Na3As-type Na3Sb, substitutional Zn on the Na site (11-fold site), on 1 of 18 sublattice sites by DFT-PBEsol → mean distance between the dopant and its 11 nearest neighbours 3.352 Å, relative change in mean atomic volume -0.921 %